Calculated properties

A surface Ru atom (bonded to H and 9 Ru, and to C of the adsorbate; level with the adsorbate-free surface's top heavy atom) beside intact adsorbed butanal on bare (0001)-oriented ruthenium surface (coverage 0.99 per nm²) was studied in r2SCAN ΔSCF on r2SCAN+rVV10 geometries (remark: its lab check passed, but had no case like this), where its Ru 3d5/2 binding energy (referenced to the Fermi level, calibrated to one measured line) equals 279.78 eV, its Ru 3d5/2 binding energy shift relative to the substrate peak equals -0.22 eV, its Ru 3d5/2 BE shift from the substrate line (initial-state part only) equals -0.22 eV and its final-state relaxation term in BE(Ru 3d5/2) − BE(substrate Ru 3d5/2) equals 0.00 eV.

A surface Ru atom (bonded to 6 Al and 4 Ru, and to C of the adsorbate; 0.1 Å above the adsorbate-free surface's top heavy atom; one of 2 alike) beside intact adsorbed CoCp(CO)2 on pristine RuAl(110) (coverage 1.00 per nm²) was studied in r2SCAN ΔSCF on r2SCAN+rVV10 geometries (remark: its lab check passed, but had no case like this; its calibration, in a metal, may not carry over), where its Ru 3d5/2 binding energy (referenced to the Fermi level, calibrated to one measured line) equals 279.11 eV.

A Ru atom (bonded to 8 C) of intact adsorbed RuCpEt(CO)2 on OH-terminated amorphous Al2O3 (7.2 OH nm⁻²) (coverage 0.90 per nm²) was studied in r2SCAN ΔSCF on r2SCAN+rVV10 geometries (remark: its lab check passed, but had no case like this; one small patch, and a learned potential made the glass; the surface is metastable, as it has a lower form; its calibration, in a metal, may not carry over; less sure for a transition metal in a compound), where its ruthenium 3d5/2 ionisation energy referred to the adsorbate-free surface's vacuum level after calibration against a single measured line equals 287.24 eV.

A Ru atom (bonded to 10 C) of intact adsorbed Ru(EtCp)2 on clean (-111)-oriented monoclinic ZrO2 surface (coverage 0.75 per nm²) was studied in HSE06 ΔSCF on r2SCAN+rVV10 geometries (remark: its lab check passed, but had no case like this; its calibration, in a metal, may not carry over; less sure for a transition metal in a compound), where its ruthenium 3d5/2 ionisation energy referred to the adsorbate-free surface's vacuum level after calibration against a single measured line equals 285.60 eV.